Q: What does revPBE give for VFe2Al (Fm-3m)?
A: The compression modulus is 209 GPa.

Q: What does DFT (LDA) give for 1T-PtSe2 (P-3m1)?
A: The compression modulus is 78 GPa.